Computed values

HSE06@PBE predicts that InBN2 (No. 160) (at 10 GPa) has a calculated minimum direct band gap of 1.967 eV.